Calculated properties

formula	space group	system	theory	remark	result	observed
hexagonal InGaTe3	#194	-	r²SCAN	-	volume 32.3 Å³/atom	-
Hg4PbSe4Te	Imm2	-	r²SCAN	-	density 7.371 g/cm³; mean distance to the nearest neighbour 2.733 Å; lattice constant a 4.466 Å; lattice constant b 4.533 Å; lattice constant c 32.34 Å; mean distance from the Pb site to its 4 nearest neighbours 3.036 Å	-
In7P4Sb3	R3m	-	optB88-vdW	-	volume 31.0 Å³/atom	-
tetragonal Ti3Co5Al2	#123	under biaxial strain of +1.2% in the (001) plane	GGA-PBEsol	-	volume 12.3 Å³/atom	-
tetragonal ordered Ta0.5Nb0.5Cr2Mo	#115	-	PET-OMat-S (machine-learned potential)	-	bulk modulus 220 GPa	-
monoclinic Ti3Nb2V2	#12	-	r²SCAN	-	density 6.288 g/cm³; mean distance to the nearest neighbour 2.628 Å; lattice constant a 9.979 Å; lattice constant b 3.221 Å; lattice constant c 7.224 Å; β of the conventional cell 101.2 °	-
orthorhombic C4H6O2	#43	P = 2 GPa	HSE06+BSE	doubtful: the result may have an error that comes from the set-up or the analysis	energy of the lowest bright exciton 5.396 eV	-
Sb2STe2	R-3m	-	rev-vdW-DF2	-	formation energy -0.22 eV/atom	-
trigonal HfPt2S2Se4	#156	under biaxial strain of -2.4% in the (0001) plane, other dimensions fixed	rev-vdW-DF2	-	density of states within about 0.2 eV of the Fermi level 0.090 states/eV per atom; energy relative to the unstrained cell 15.69 meV/atom; mean in-plane stress, positive in tension -4.936 GPa	-
tetragonal NaGaTe2	#140	-	r²SCAN	-	elastic constant C33 76.17 GPa; elastic constant C44 10.62 GPa; Poisson's ratio (Hill average) 0.363	-
tetragonal Rb2AgF5	#123	uniaxially strained by -1% along [100]	LDA	-	calculated band gap 0.00 eV	-
cyclododecasulfur (S)	-	-	r2SCAN+D3(BJ)	-	mean electron effective mass 0.89 m_e	-
hexagonal Pd3Co	#194	-	GGA-PBEsol	-	density of states within about 0.2 eV of the Fermi level 1.378 states/eV per atom; spin polarisation near the Fermi level -73.25 %; largest spin moment on one atom 2.074 μB	Pd3Co (phase not stated): ordered moment = 1.92 μB (for Co, neutron diffraction)
orthorhombic SrSn3Ti4O12	#38	uniaxially strained by -1% along [010]	HSE06	-	calculated smallest direct gap 2.395 eV	-
cubic ordered Cs0.75Na0.25NbO3	#229	-	GGA-PBEsol	doubtful	hole mass (harmonic mean over directions) 1.096 m_e	-
triclinic C4H10S	#1	-	rVV10	-	hole mass (harmonic mean over directions) 4.040 m_e	-
trigonal Pd3SeS3Te2	#156	fixed Pt3SeS3Te2 cell	rev-vdW-DF2	-	calculated band gap 0.00 eV	-
tetragonal LiIn2AsS2	#119	-	PET-MAD-S 1.6+D3(BJ) (machine-learned potential)	-	volume 24.1 Å³/atom	-
trigonal Pd3Ta2S8	#164	-	TASK	-	mean electron effective mass 1.14 m_e	-
tetragonal CSe2	#136	P = 3 GPa	HSE06+D3	-	lattice constant a 5.095 Å; lattice constant c 5.725 Å; density 3.798 g/cm³; mean distance to the nearest neighbour 1.680 Å; shortest distance from Se to its first shell of neighbours 1.680 Å; longest distance from Se to its first shell of neighbours 1.680 Å	-
Ta2Ti2BiSb	I4mm	-	r²SCAN	-	volume 20.9 Å³/atom	-
monoclinic ordered ZnSn0.75Si0.25P2	#5	under biaxial strain of +1.2% in the (001) plane	HSE06	-	lattice constant a 8.010 Å; lattice constant b 11.26 Å; lattice constant c 7.867 Å; density 4.184 g/cm³; mean distance to the nearest neighbour 2.376 Å; shortest distance from Sn to its first shell of neighbours 2.492 Å	-
tetragonal ordered Hf0.25Zr0.25Ti1.5Mn	#139	P = 20 GPa	HSE06	doubtful: the average over energy may be far from the value at the Fermi level itself, and can even change the other way	density of states within about 0.4 eV of the Fermi level 0.582 states/eV per atom	-
hexagonal Zr3PtPdNiCd3	#189	-	GGA-PBEsol	-	formation energy -0.48 eV/atom	-
triclinic C8H16N2O8S2	#2	-	HSE06+D3	-	calculated smallest direct gap 4.797 eV	-
Hf8Ru3Au	P4/mmm	-	HSE06	-	density of states within about 0.4 eV of the Fermi level 0.606 states/eV per atom; shear modulus (Hill average) 84.60 GPa; Young's modulus (Hill average) 214.0 GPa; elastic constant C11 306.0 GPa; elastic constant C13 99.29 GPa; elastic constant C33 235.3 GPa	-
triclinic C24H18N6	#2	P = 1 GPa	SCC-DFTB+LJ (tight binding)	-	calculated band gap 0.34 eV	-
rhombohedral AlGa4NP4	#160	-	PET-OMAD-S (machine-learned potential)	-	elastic constant C44 41.51 GPa; Poisson's ratio (Hill average) 0.285; Vickers hardness (empirical estimate) 6.864 GPa; longitudinal speed of sound in a polycrystal 6.090 km/s; transverse speed of sound in a polycrystal 3.337 km/s; elastic Debye temperature 422.3 K	-
trigonal Ta2TiSiC4	#156	-	GGA-PBEsol	-	volume 12.7 Å³/atom	-
cubic NaCaTlSi	#216	-	r²SCAN	-	volume 24.7 Å³/atom	-
trigonal InB2NSb2	#156	fixed GaB2NSb2 cell	PET-MAD-S 1.6 (machine-learned potential)	-	elastic constant C44 17.33 GPa; Poisson's ratio (Hill average) 0.357; longitudinal speed of sound in a polycrystal 5.460 km/s; transverse speed of sound in a polycrystal 2.574 km/s; elastic Debye temperature 340.6 K	-
monoclinic Ba2Cu2Cd2O5	#12	-	SevenNet-0 (machine-learned potential)	-	lowest optical phonon at the zone centre (negative if imaginary) 53.62 cm⁻¹	-